1. In-Ga-Zn oxide (amorphous, 2:1:1 metal atomic ratio), 99 O atoms, pristine, quenched model 5: DFT (r2SCAN) (remark: not checked against measurements; a learned potential made the glass) standard deviation over atoms of the initial-state O 1s shift 0.36 eV, lowest initial-state O 1s binding-energy shift (relative to their mean) -0.84 eV, highest initial-state O 1s binding-energy shift (relative to their mean) 0.77 eV
2. atomic hydrogen adsorbed on the Rh(111) surface at a cyclopentadienyl precoverage of 1.9 nm⁻², surface cell area 1.57 nm²: r2SCAN+rVV10//rev-vdW-DF2 (remark: the same calculation in rev-vdW-DF2 missed its lab check on clean surfaces; the slab's lower magnetic state isn't used) formation energy (against H2(g)) -0.61 eV
3. low-density non-crystalline InGaZnO₄ (mass density 5.53 g/cm³), O atom (bonded to 1 In, 1 Ga and 1 Zn; 2.89 Å from the defect) at interstitial H (charge -1; as H on metal; nearest metals Zn at 1.7 Å, In at 1.9 Å, Ga at 3.1 Å, Ga at 3.4 Å and Zn at 3.4 Å): HSE06 on r2SCAN geometries (remark: such values missed their lab check; a learned potential made the glass; usually not the lowest form at this charge) quadrupole coupling C_Q of ¹⁷O 5.35 MHz
4. gaseous ZnMe(SMe), name: (methanethiolato)(methyl)zinc: ωB97M-V//ωB97X-D3(BJ) (remark: not checked against measurements; the ion is at best metastable) adiabatic electron affinity -0.02 eV, anion vertical detachment energy 0.92 eV
5. gaseous tricarbonyl(methylcyclopentadienyl)manganese (Mn(MeCp)(CO)3), C atom (bonded to H, 2 C and Mn; C-C 1.42 to 1.43 Å, C-Mn 2.14 Å; one of 2 alike), one molecule in free space: r2SCAN ΔSCF on r2SCAN+rVV10 geometries (remark: its lab check passed, but lacked some of these elements) core-level C 1s binding energy (from the vacuum level, calibrated to one measured line) 290.73 eV, core-level C 1s binding-energy shift (relative to C bonded to 4 H in gaseous CH4) -0.11 eV, initial-state part of the C 1s shift (relative to C bonded to 4 H in gaseous CH4) 1.59 eV, final-state (screening) part of the C 1s shift (relative to C bonded to 4 H in gaseous CH4) -1.70 eV
6. gas-phase dissociative ionization e⁻ + SiH(NMe2)2 → SiH(NMe2) + NMe2⁺ + 2 e⁻: ωB97M-V//ωB97X-D3(BJ) (remark: not checked against measurements; a ground state's spin is unsure; the ion is taken intact, though it has a lower isomer) thermochemical threshold energy at 0 K 10.89 eV
7. C vacancy near the interface of SiO2 on 4H-SiC(11-20), 0.8 Å into the 4H-SiC from interface 2, at a site bonded to 1 O + 3 Si, Fermi level at the VBM of 4H-SiC, against graphite: hybrid DFT (HSE06) (remark: one site in one model; not checked against measurements) formation energy (charge -1) 3.82 eV, formation energy (charge -2) 7.50 eV
8. the gas-phase dissociation WOBr2⁻ → WOBr + Br⁻: ωB97M-V//ωB97X-D3(BJ) (remark: not checked against measurements) dissociation energy at 0 K 2.82 eV
9. amorphous Si3N4 with 4.3 NH2 and 4.3 NH per nm², reaction [C5H9O2]* + MoO2Cl2 → Cl* + [C5H9O2]MoO2Cl at a full inhibitor layer of pivalic acid (bound by tBuCOOH + NH2* → C5H9O2* + NH3; 3.4 per nm²), 1.16 nm² cell, gas at 10 Pa: transition-state theory on rev-vdW-DF2//r2SCAN+rVV10 (remark: not checked against measurements; a higher saddle may lie on the way; an unconfirmed saddle; its edge-sharing tetrahedra may be unusually reactive; one patch of a glass that a learned potential made; the slab has a lower form; with estimated vibrations) Arrhenius activation energy of the reaction from the adsorbed state (400 °C) 2.33 eV, log10 of the rate constant of the reaction from the adsorbed state in s⁻¹ (400 °C) -5.1, log10 of the reaction probability per collision (400 °C) -20.5
10. amorphous In-Zn oxide (In:Zn = 1:3), O atom (bonded to 2 In and 2 Zn; 2.94 Å from the defect) at an O vacancy (charge 0; the missing O was bonded to 1 In and 3 Zn; nearest metals Zn at 1.7 Å, Zn at 1.8 Å, In at 2.0 Å, Zn at 2.4 Å and In at 3.3 Å): DFT (r2SCAN) (remark: such values missed their lab check; a learned potential made the glass) quadrupole coupling C_Q of ¹⁷O 1.54 MHz, field-gradient asymmetry η 0.42
11. wurtzite AlN with 8.33% Gd on the cation sublattice, (0001) film, 0% biaxial strain, Al₄₄Gd₄N₄₈ SQS cell, homogeneous polarization switching via the h-BN-like structure: r2SCAN+rVV10 (remark: this method missed its lab check; real films switch at far lower fields) intrinsic coercive field from the path's steepest slope (forward) 35.3 MV/cm, intrinsic coercive field from the path's steepest slope (backward) 35.2 MV/cm
12. Si₄₄N₆₂H₂₆ supercell representing amorphous SiN:H with 20 at% H, one Xe atom, lowest-energy site in one cell, centered 2.87 Å from the nearest atom of the pristine glass, shortest contact Xe–H 2.88 Å: rev-vdW-DF2 on r2SCAN+rVV10 geometries (remark: not checked against measurements; the glass is a bond-switching model) solution energy (from the free gas, negative if bound) -0.48 eV
13. unsupported 5-cation-layer Hf₀.₅Zr₀.₅O₂ (101) slab cleaved from the tetragonal P42/nmc phase, indexed with a = 3.6 Å, b = 3.6 Å, c = 5.2 Å, alternating Hf/Zr layers, coverage of 3 HCl per 45 Å² surface cell on each side: r2SCAN+rVV10 (remark: not checked against measurements; it may have no barrier to the lower form; sensitive to the arrangement of H; only metastable) mean bond length of O bound to 4 cations (at the face with the lower vacuum level) 2.19 Å, mean Bader charge of O bound to 4 cations (at the face with the lower vacuum level) -1.32 e, mean bond length of OH bound to 3 cations (at the face with the lower vacuum level) 2.27 Å, mean Bader charge of OH bound to 3 cations (at the face with the lower vacuum level) -0.70 e, mean bond length of H2O bound to 1 cation (at the face with the lower vacuum level) 2.24 Å, mean Bader charge of H2O bound to 1 cation (at the face with the lower vacuum level) 0.01 e
14. fluorinated bixbyite In2O3(111), with 3.4 F per nm², top In atom (originally bonded to 3 O and 3 F) carrying 2 I (the surface has 2 F fewer), 1.78 nm² cell: r2SCAN+rVV10 (remark: a state may be metastable) Bader charge of the In atom 1.81 e, total Bader charge of the ligands -0.85 e, outward displacement of the In atom 0.08 Å, length of the In atom's shortest bond to the surface 2.10 Å, number of the In atom's remaining bonds to the surface 4
15. clean Cu(111) surface, reaction C6H9* + H2 → hexyne + H* at a full inhibitor layer of 3-hexyne (bound by hexyne → C6H9* + ½ H2; 2.7 per nm²), lateral cell area 1.48 nm², under 10 Pa of gas: transition-state theory on optB88-vdW//r2SCAN+rVV10 (remark: r2SCAN+rVV10 missed its lab check on layers' densities and losses; a higher saddle may lie on the way; the loss may only thin the layer) log10 of the net rate per site in s⁻¹, ignoring competing reactions (150 °C) -6.2, log10 of the net rate per site in s⁻¹, ignoring competing reactions (250 °C) -4.4, log10 of the net rate per site in s⁻¹, ignoring competing reactions (350 °C) -3.2, log10 of the net rate per site in s⁻¹, ignoring competing reactions (450 °C) -2.3
16. gaseous TaH, name: tantalum monohydride: CCSD(T)//ωB97X-D3(BJ) (remark: not checked against measurements) anion vertical detachment energy 0.85 eV
17. gaseous HN3, name: hydrazoic acid: ωB97M-V//ωB97X-D3(BJ) change in the cation's energy on relaxing from the neutral's geometry -0.05 eV
18. atomic Cl adsorbed on Al-terminated θ-CuAl2(001): RPBE//rev-vdW-DF2 (remark: the same calculation in rev-vdW-DF2 missed its lab check) adsorption energy (negative if bound) -3.58 eV, formation energy (against HCl(g) and H2(g)) -1.38 eV
19. methylated amorphous SiO2 (a model of SiOCH), with 2.8 Si-CH3 and 1.4 OH per nm², trichloro(cyclopentadienyl)hafnium adsorbed, 1.45 nm² cell: r2SCAN+rVV10 (remark: one patch of a glass that a learned potential made; the slab may have a lower form) change in the cell's dipole moment on adsorption (positive if its positive end points outward) -0.17 e Å, zero-point correction to the adsorption energy 0.04 eV, harmonic entropy of adsorption (250 °C, 1 bar) -206 J/(mol K)
20. antipolar o-ZrO₂ (Pbca) with 6.25% of cation sites occupied by Ga and 6.25% by Nb, cell and ions relaxed to zero stress, single Zr₂₈Ga₂Nb₂O₆₄ SQS cell: HSE06 on r2SCAN+rVV10 geometries (remark: not checked against measurements) energy relative to the polar Pca21 phase 15.4 meV per formula unit
21. Pd₃P [No. 62], r2SCAN-relaxed structure, c < a < b: LAK + Boltzmann transport with a constant relaxation time (remark: the same calculation in r2SCAN missed its lab check on Hall coefficients for a constant mean free path) ordinary weak-field Hall coefficient at 295 K (negative if electron-like) (field along a) 0.478 ×10⁻¹⁰ m³/C, ordinary weak-field Hall coefficient at 295 K (negative if electron-like) (field along b) -1.08 ×10⁻¹⁰ m³/C, ordinary weak-field Hall coefficient at 295 K (negative if electron-like) (field along c) -2.96 ×10⁻¹⁰ m³/C, ordinary weak-field Hall coefficient at 295 K (negative if electron-like) (averaged over directions) -1.19 ×10⁻¹⁰ m³/C
22. polar orthorhombic HfO₂ whose cation sites are 6.25% La and 6.25% Gd, with 3.12% of the O sites vacant to compensate, zero stress, one Hf₂₈La₂Gd₂O₆₂ SQS supercell, best unconstrained minimum-energy path found for switching 32 f.u.: r2SCAN+rVV10 (remark: 4f levels left out) volume per cation site (at the transition state) 34.15 Å³, calculated band gap (at the transition state) 4.37 eV
23. Ir-site S at the [11̄0] symmetric tilt Σ3 (111) grain boundary in CsCl-type IrAl, most compressed Ir substitutional site, solute coverage 1/0.62 nm⁻²: DFT (r2SCAN) (remark: not checked against measurements; the solute relaxes over 1 Å off that site) segregation energy from a substitutional site in bulk IrAl (negative if bound) -1.36 eV
24. 4-atom Ru cluster on CH₃-covered Si(111) with full coverage of one CH₃ on each top-layer Si atom, lowest total energy among the structures sampled, no cluster-surface reaction: DFT-PBEsol (remark: the same calculation in r2SCAN+rVV10 missed its lab check) energy per atom relative to the bulk metal 3.89 eV, binding energy per atom against free atoms (positive if bound) 3.88 eV
25. dissociation of adsorbed BH₂OC(CH₃)(CHC(CH₃)(O)) into acac* and BH₂* on Ru(0001), acac: acetylacetonate: harmonic transition-state theory on r2SCAN+rVV10//rev-vdW-DF2 (remark: the same calculation in rev-vdW-DF2 missed its lab check on barriers) log10 of the forward rate constant in s⁻¹ (200 °C) 1.7, log10 of the forward rate constant in s⁻¹ (300 °C) 3.8, log10 of the forward rate constant in s⁻¹ (400 °C) 5.2, log10 of the backward rate constant in s⁻¹ (300 °C, per site at unit coverages) 6.8, log10 of the reaction probability per collision from the gas (300 °C) 0.0
26. clean NiAl(110) surface, surface Al atom (bonded to 6 Ni and 2 Al, and to F of the adsorbate; 0.2 Å above the adsorbate-free surface's top heavy atom) beside reacted CF3 (split into CF2 (on Ni) and F (on Al)), θ = 1.08 nm⁻²: r2SCAN ΔSCF on r2SCAN+rVV10 geometries (remark: its lab check passed, but had no case like this; other products may be lower) core-level Al 2p3/2 binding-energy shift (relative to the substrate's own line) 0.37 eV, initial-state part of the Al 2p3/2 shift (relative to the substrate's own line) 0.22 eV, final-state (screening) part of the Al 2p3/2 shift (relative to the substrate's own line) 0.15 eV
27. gas-phase reaction Ta(SiMe3)Cl4 → TaCl4 + SiMe3: ωB97M-V//PBE0-D3(BJ) (remark: not checked against measurements) bond dissociation enthalpy at 298 K 197.7 kJ/mol, Gibbs energy of reaction at 298 K and 1 bar 144 kJ/mol, Gibbs energy of reaction at 500 K and 1 bar 106 kJ/mol, Gibbs energy of reaction at 700 K and 1 bar 70 kJ/mol
28. ZnO (P63mc) with Mo on 2.78% of the Zn sites (1.2×10²¹ cm⁻³), periodic array of neutral dopants, at the undoped r2SCAN lattice, site symmetry 3m, no spin-orbit coupling: TASK on r2SCAN geometries (remark: not checked against measurements; dopant states pin the Fermi level, so the carrier count is an estimate) spectral weight kept by the unfolded band (conduction band, at the level that 2 electrons per dopant would reach) 79 %, share of the band on Mo (conduction band, at the level that 2 electrons per dopant would reach) 10 %, share of the band on the replaced atom before doping (conduction band, at the level that 2 electrons per dopant would reach) 1.2 %
29. a free-standing (10-11) film of 3 cation layers cut from hexagonal (P-3m1) La2O3, indexed on a 3.9 × 3.9 × 6.1 Å cell, bare: r2SCAN+rVV10 (remark: not checked against measurements; the film left that phase as it relaxed, and what it became depends on the search) excess stress per face along the cell's 3.93 Å edge (positive if tensile) -2.27 N/m, excess stress per face perpendicular to the cell's 3.93 Å edge (positive if tensile) 1.25 N/m, magnitude of the shear excess stress per face along the cell's 3.93 Å edge 0.01 N/m
30. gas-phase reaction Ti(NMe2)3(OiPr) → Ti(NMe2)3 + OiPr: a collision-limit estimate on r2SCAN-D4//PBE0-D3(BJ) (remark: not checked against measurements) log10 of an upper bound on the high-pressure rate constant in s⁻¹ (200 °C) -29.5, log10 of an upper bound on the high-pressure rate constant in s⁻¹ (300 °C) -20.9, log10 of an upper bound on the high-pressure rate constant in s⁻¹ (400 °C) -14.9
31. zirconia [No. 29], substitutional Ru on the Zr site: hybrid DFT (HSE06) lowest stable charge -4 e
32. heavily antimony-doped 4H-SiC (P6_3mc) with 1.56% carbon-site substitution (7.6×10²⁰ cm⁻³), neutral dopant in a periodic supercell, hexagonal site with 4 Si neighbors, undoped r2SCAN lattice parameters, 3m site symmetry, without SOC: HSE06 on r2SCAN geometries (remark: this method missed its lab check; another form is close in energy, and other methods may prefer it) optical effective mass (undoped host with as many electrons in rigid bands) 0.412 m_e, unscreened plasma energy (undoped host with as many electrons in rigid bands) 1.59 eV